amorphous ternary oxide containing gallium and zinc in a mole ratio of 1 to 2, Zn atom (bonded to 4 O; 3.44 Å from the defect) at interstitial H (charge -1; as H on metal; nearest metals Ga at 1.5 Å, Zn at 2.2 Å, Zn at 2.3 Å, Zn at 2.9 Å and Zn at 3.4 Å)
functional: HSE06 on r²SCAN geometries
remark: such values missed their lab check; a learned potential made the glass; usually not the lowest form at this charge
quadrupole coupling C_Q of ⁶⁷Zn: 40.6 MHz

a-InGaZnO (In:Ga:Zn = 1:1:2), Zn atom (bonded to 5 O; 3.52 Å from the defect) at an O vacancy holding one H (charge +1; as H on metal; the missing O was bonded to 2 In and 2 Zn; nearest metals Zn at 1.9 Å, In at 2.1 Å, In at 2.5 Å, Zn at 3.0 Å and Ga at 3.4 Å)
functional: r2SCAN
remark: such values missed their lab check; a learned potential made the glass
quadrupole coupling C_Q of ⁶⁷Zn: 14.5 MHz
field-gradient asymmetry η: 0.49

a-InGaZnO (In:Ga:Zn = 2:1:1), Zn atom (bonded to 4 O at 1.94 to 2.17 Å), non-defective cell, melt-quench realization 1
functional: r2SCAN
remark: such values missed their lab check; a learned potential made the glass
quadrupole coupling C_Q of ⁶⁷Zn: 22.9 MHz
field-gradient asymmetry η: 0.23

InGaZnO<sub>4</sub> (amorphous, low density, 5.24 g/cm³), Zn atom (bonded to 4 O at 1.94 to 2.10 Å) (the lower in coupling of 2 such), non-defective cell, melt-quench realization 6
functional: r²SCAN with semicore states
remark: such values missed their lab check; a learned potential made the glass; the sign means little, as η is near 1
quadrupole coupling C_Q of ⁶⁷Zn: 17.8 MHz

a-InGaZnO (In:Ga:Zn = 2:1:3), Zn atom (bonded to 4 O; 2.40 Å from the defect) at interstitial H (charge -1; as a hydroxyl; nearest metals Zn at 2.4 Å, Zn at 2.6 Å, In at 2.7 Å, In at 2.7 Å and Zn at 2.8 Å)
functional: r2SCAN
remark: such values missed their lab check; a learned potential made the glass; it may ionize in a larger cell; metals trap two of the electrons, and in HSE06 such forms are almost never as stable as charge +1; includes a lasting rearrangement of the glass
quadrupole coupling C_Q of ⁶⁷Zn: 21.3 MHz
field-gradient asymmetry η: 0.70

a-InGaZnO (In:Ga:Zn = 1:3:6), Zn atom (bonded to 4 O; 3.14 Å from the defect) at an O vacancy (charge +2; the missing O was bonded to 1 Ga and 3 Zn; nearest metals Zn at 2.1 Å, Ga at 2.3 Å, Zn at 2.5 Å, Zn at 2.6 Å and Zn at 3.1 Å)
functional: r2SCAN
remark: such values missed their lab check; a learned potential made the glass; includes a lasting rearrangement of the glass; the sign means little, as η is near 1
quadrupole coupling C_Q of ⁶⁷Zn: 16.5 MHz
field-gradient asymmetry η: 0.91

amorphous In-Zn oxide (In:Zn = 1:2), Zn atom (bonded to 3 O; to 4 O without the defect; 2.00 Å from the defect) at an O vacancy (charge 0; the missing O was bonded to 2 In and 3 Zn; nearest metals Zn at 2.0 Å, In at 2.0 Å, Zn at 2.1 Å, In at 2.2 Å and Zn at 2.5 Å)
functional: LAK on r²SCAN geometries
remark: such values missed their lab check; a learned potential made the glass; it may ionize in a larger cell
quadrupole coupling C_Q of ⁶⁷Zn: 17.2 MHz

amorphous ternary oxide containing indium and zinc in a mole ratio of 1 to 3, Zn atom (bonded to 4 O at 1.90 to 2.06 Å), non-defective cell, melt-quench realization 1
functional: r²SCAN with semicore states
remark: such values missed their lab check; a learned potential made the glass
quadrupole coupling C_Q of ⁶⁷Zn: 27.3 MHz

amorphous ternary oxide containing gallium and zinc in a mole ratio of 1 to 5, Zn atom (bonded to 3 O; 1.90 Å from the defect) at an O vacancy (charge 0; the missing O was bonded to 4 Zn; nearest metals Zn at 1.4 Å, Zn at 1.9 Å, Zn at 1.9 Å, Ga at 3.3 Å and Zn at 3.5 Å)
functional: HSE06 on r²SCAN geometries
remark: such values missed their lab check; a learned potential made the glass
quadrupole coupling C_Q of ⁶⁷Zn: 27.0 MHz

a-InGaZnO (In:Ga:Zn = 4:2:3), Zn atom (bonded to 4 O at 1.91 to 2.00 Å) (the lower in coupling of 2 such), non-defective cell, melt-quench realization 3
functional: LAK on r²SCAN geometries
remark: such values missed their lab check; a learned potential made the glass; the sign means little, as η is near 1
quadrupole coupling C_Q of ⁶⁷Zn: 13.5 MHz

amorphous ternary oxide containing gallium and zinc in a mole ratio of 1 to 1, Zn atom (bonded to 4 O; 3.47 Å from the defect) at interstitial H (charge -1; as a hydroxyl; nearest metals Ga at 2.3 Å, Zn at 2.5 Å, Zn at 2.8 Å, Zn at 2.9 Å and Zn at 3.0 Å)
functional: r2SCAN
remark: such values missed their lab check; a learned potential made the glass; metals trap two of the electrons, and in HSE06 such forms are almost never as stable as charge +1; includes a lasting rearrangement of the glass
quadrupole coupling C_Q of ⁶⁷Zn: -31.8 MHz
field-gradient asymmetry η: 0.66

amorphous ternary oxide containing indium and zinc in a mole ratio of 2 to 1, Zn atom (bonded to 4 O; 3.20 Å from the defect) at interstitial H (charge +1; as a hydroxyl; nearest metals Zn at 2.4 Å, In at 2.7 Å, In at 2.7 Å, Zn at 2.8 Å and In at 2.9 Å)
functional: r2SCAN
remark: such values missed their lab check; a learned potential made the glass; includes a lasting rearrangement of the glass
quadrupole coupling C_Q of ⁶⁷Zn: 24.7 MHz
field-gradient asymmetry η: 0.68

a-InGaZnO (In:Ga:Zn = 1:2:1), Zn atom (bonded to 4 O; 3.62 Å from the defect) at interstitial H (charge -1; as a hydroxyl; nearest metals Ga at 2.5 Å, Ga at 2.6 Å, Ga at 2.6 Å, In at 2.7 Å and Ga at 3.4 Å)
functional: r2SCAN
remark: such values missed their lab check; a learned potential made the glass; metals trap two of the electrons, and in HSE06 such forms are almost never as stable as charge +1; includes a lasting rearrangement of the glass; the sign means little, as η is near 1
quadrupole coupling C_Q of ⁶⁷Zn: -19.5 MHz
field-gradient asymmetry η: 0.97

a-InGaZnO (In:Ga:Zn = 1:1:4), Zn atom (bonded to 4 O at 1.91 to 2.06 Å), non-defective cell, melt-quench realization 2
functional: r2SCAN
remark: such values missed their lab check; a learned potential made the glass
quadrupole coupling C_Q of ⁶⁷Zn: 22.9 MHz
field-gradient asymmetry η: 0.77

a-InGaZnO (In:Ga:Zn = 5:1:6), Zn atom (bonded to 4 O; 3.15 Å from the defect) at an O vacancy (charge +2; the missing O was bonded to 2 In and 2 Zn; nearest metals Zn at 2.3 Å, In at 2.4 Å, Zn at 2.5 Å, In at 2.6 Å and Zn at 3.0 Å)
functional: r2SCAN
remark: such values missed their lab check; a learned potential made the glass
quadrupole coupling C_Q of ⁶⁷Zn: 28.3 MHz
field-gradient asymmetry η: 0.67

amorphous ternary oxide containing gallium and zinc in a mole ratio of 5 to 1, Zn atom (bonded to 4 O; to 5 O without the defect; 2.54 Å from the defect) at an O vacancy (charge +2; the missing O was bonded to 2 Ga and 2 Zn; nearest metals Ga at 2.2 Å, Ga at 2.4 Å, Zn at 2.5 Å, Zn at 2.7 Å and Ga at 3.0 Å)
functional: r2SCAN
remark: such values missed their lab check; a learned potential made the glass; includes a lasting rearrangement of the glass; the sign means little, as η is near 1
quadrupole coupling C_Q of ⁶⁷Zn: 16.7 MHz
field-gradient asymmetry η: 0.93

amorphous ternary oxide containing indium and zinc in a mole ratio of 1 to 1, Zn atom (bonded to 4 O at 1.93 to 2.05 Å), non-defective cell, melt-quench realization 1
functional: HSE06 on r²SCAN geometries
remark: such values missed their lab check; a learned potential made the glass
quadrupole coupling C_Q of ⁶⁷Zn: 23.0 MHz

amorphous ternary oxide containing gallium and zinc in a mole ratio of 2 to 1, Zn atom (bonded to 3 O at 1.86 to 1.98 Å), non-defective cell, melt-quench realization 1
functional: HSE06 on r²SCAN geometries
remark: such values missed their lab check; a learned potential made the glass
quadrupole coupling C_Q of ⁶⁷Zn: 46.8 MHz

a-InGaZnO (In:Ga:Zn = 1:3:2), Zn atom (bonded to 3 O; to 4 O without the defect; 2.65 Å from the defect) at an O vacancy (charge 0; the missing O was bonded to 2 Ga and 1 Zn; nearest metals Ga at 1.5 Å, Ga at 1.8 Å, Zn at 2.7 Å, Ga at 3.4 Å and Zn at 3.5 Å)
functional: HSE06 on r²SCAN geometries
remark: such values missed their lab check; a learned potential made the glass
quadrupole coupling C_Q of ⁶⁷Zn: 53.4 MHz

a-InGaZnO (In:Ga:Zn = 5:1:3), Zn atom (bonded to 4 O at 1.94 to 2.03 Å), non-defective cell, melt-quench realization 3
functional: r²SCAN with semicore states
remark: such values missed their lab check; a learned potential made the glass
quadrupole coupling C_Q of ⁶⁷Zn: 21.2 MHz